DFT results

Q: What does PBE give for neutral $\mathrm{Pt_{Pd}}$ in monoclinic PtPdSi$_2$ [P2$_1$/m] (supercell of 32 atoms)?
A: The mean outward NN displacement Δr around the defect is 0.005 Å and the displacement d$_{max}$ of the most displaced host atom is 0.047 Å.

Task: estimate the PBE result for the (10$\bar{1}$0) facet of rhombohedral MgAl [R$\bar{3}$m] (8.8 Å thick).
Answer: work function 3.76 eV

Task: estimate the rev-vdW-DF2 result for a 2D sheet of trigonal ScGe$_2$SbS$_5$ [P3m1] (2-layer-thick film) (remark: doubtful).
Answer: valence band maximum below the vacuum level 6.69 eV

Q: What does r2SCAN give for chalcopyrite magnesium silicon nitride?
A: The a is 4.588 Å and the c is 8.013 Å.